Q: What does r²SCAN give for a neutral yttrium monovacancy in YAgSi (No. 189) (Y-rich)?
A: The defect formation enthalpy ΔHf is 4.1 eV.